- van der Waals stack of 3 InSe monolayers in AbbA-BccB-CaaC registry, stacking written from the bottom layer up, anion sites capitalized, field-effect doping with two symmetric gates, 300 K electronic temperature, no relaxation upon doping: DFT-LDA (remark: not checked against measurements) fraction of free carriers localised on layer 1 from the bottom at an electron concentration of 1×10¹³ cm⁻² 0.31, fraction of free carriers localised on layer 2 from the bottom at an electron concentration of 1×10¹³ cm⁻² 0.35, fraction of free carriers localised on layer 3 from the bottom at an electron concentration of 1×10¹³ cm⁻² 0.34, fraction of free carriers localised on layer 1 from the bottom at an electron concentration of 3×10¹³ cm⁻² 0.32, fraction of free carriers localised on layer 2 from the bottom at an electron concentration of 3×10¹³ cm⁻² 0.34, fraction of free carriers localised on layer 3 from the bottom at an electron concentration of 3×10¹³ cm⁻² 0.34
- a 3-layer stack of MoS2 in AbA CaC AbA stacking, sites lettered from the bottom, anions in capitals, doped by two symmetric gates, carriers at 300 K, atoms held fixed: r2SCAN+rVV10 (remark: not checked against measurements) fraction of free carriers localised on layer 1 from the bottom at an electron concentration of 1×10¹³ cm⁻² 0.27, fraction of free carriers localised on layer 2 from the bottom at an electron concentration of 1×10¹³ cm⁻² 0.45, fraction of free carriers localised on layer 3 from the bottom at an electron concentration of 1×10¹³ cm⁻² 0.27, fraction of free carriers localised on layer 1 from the bottom at an electron concentration of 3×10¹³ cm⁻² 0.36, fraction of free carriers localised on layer 2 from the bottom at an electron concentration of 3×10¹³ cm⁻² 0.28, fraction of free carriers localised on layer 3 from the bottom at an electron concentration of 3×10¹³ cm⁻² 0.36